First-principles data

Crystal, Symmetry, Case, Functional, Remark, Result, expt.
RbAuH3, I4/mmm, (101) surface, r²SCAN+rVV10, -, E_surf 0.36 J m⁻², -
NdWN3, "Pna21, no. 33", -, HSEsol, 4f levels left out, calculated E_g 1.71 eV, -
YIr3B, "Pm-3m, no. 221", -, r²SCAN+rVV10, -, shear modulus 120 GPa; Young's modulus E 308 GPa, -
Cu3Ga3Al, "P-3m1, no. 164", -, DFT-r2SCAN, -, √⟨v_F²⟩ 9.81 10⁵ m/s; a-axis plasma frequency 7.29 eV; plasma energy along the b direction 7.29 eV; plasma frequency along the c axis 5.48 eV, -
DyMnNi4, "F-43m, no. 216", -, DFT-r2SCAN, -, E_form -0.35 eV per atom, -
IO2F, Pca21, -, r²SCAN+D4, -, magnetic moment per atom 0.00 Bohr magnetons per atom, -
ditungsten boride, "I4/m, no. 87", no spin, DFT-r2SCAN, -, mass density 17.08 g/cm^3; cohesive energy E_c 7.64 eV per atom; DOS(E_F) 0.524 per eV per atom, W2B (I4/mcm): density = 17.09 g/cm³
Pd5As2Se8, "C2/c, no. 15", "temperature: 600, bands: hse06, doping: 19", "Boltzmann transport in two models of scattering (r²SCAN's bands fitted to HSE06's, with spin-orbit coupling)", -, two-signed thermoelectric power at T = 600 K 220 uV/K, -
Cu2FeAlO4, P-3m1, -, DFT-HSE06, -, band strength A of the most intense infrared absorption with the HSE06 hybrid functional 1906 km/mol per formula unit; HSE06 total integrated infrared absorption intensity per unit volume 63.20 km/mol per Å³; fraction of the total IR intensity in the strongest line (HSE06) 35 %; highest Γ-point phonon frequency without LO–TO splitting (HSE06) 780 cm^-1, -
CsLuMg6S8, "R-3m, no. 166", -, DFT-HSE06, -, calculated E_g 3.51 eV, -
Sm2Au9Al3, "C2/c, no. 15", -, DFT-r2SCAN, -, mass density 13.53 g/cm^3; energy relative to the most stable decomposition products -36 meV per atom; DOS(E_F) 0.40 per eV per atom, -
AlSi6As, "P3m1, no. 156", -, "Boltzmann transport at a constant relaxation time (r²SCAN's bands fitted to HSE06's, with spin-orbit coupling)", -, "S (n-type, 10²⁰ cm⁻³, 300 K, constant τ) -111 uV/K; conductivity effective mass at a hole concentration of 10²⁰ cm⁻³ and 300 K 1.30 m_e; thermopower at 300 K for hole doping of 10²⁰ cm⁻³ within the constant scattering time approximation 141 uV/K; peak σS² along the most favorable axis relative to σS² along the least favorable axis at equal n-type doping (300 K) 1000; peak σS² along the most favourable axis relative to σS² along the least favourable axis at equal p-type doping (300 K) 1000; N_v*K* for electrons (n = 10²⁰ cm⁻³, T = 300 K) 3.8", -
Cu2B2Se3S, C2, -, DFT-r2SCAN, -, E_form -0.24 eV per atom, -
Y3Te4, "Pm-3m, no. 221", (110) facet, r²SCAN+rVV10, -, E_surf 0.66 J m⁻², -
LiPtAl2, "Fm-3m, no. 225", -, "phonons alone in r²SCAN, at 300 K", -, r2SCAN electron mean free path at 300 K 18.8 nm, -
Ba4PtP2, I-42d, -, r²SCAN+rVV10, -, atomic volume 32.2 Å³/atom, -